tetragonal ordered Sc0.5Al0.5N (P-4m2), -1% biaxial strain in the (001) plane by DFT-r2SCAN → theoretical band gap 2.53 eV
tetragonal Ba2Ag2SeTeF2 (P4mm) by PBEsol+D3(BJ) → theoretical band gap 1.45 eV
CdMgS2 (R3m) by vdW-DF-C09 → theoretical band gap 1.82 eV
tetragonal MoPd4 (I4/m), +2% biaxial strain in the (001) plane by DFT (LDA) → theoretical band gap 0.00 eV
cubic TiFeCoSi (F-43m), +0.75% biaxial strain in the (001) plane by DFT (LDA) → theoretical band gap 0.00 eV
monoclinic InSbS3 (C2/m), +1% biaxial strain in the (100) plane, other dimensions held by HSE06+D3(BJ) → theoretical band gap 1.67 eV
orthorhombic TiNb2Al9 (Fmmm) by DFT-HSE06 → theoretical band gap 0.00 eV
Pt8Co2ZnHg (I4/mmm) by DFT (LDA) → theoretical band gap 0.00 eV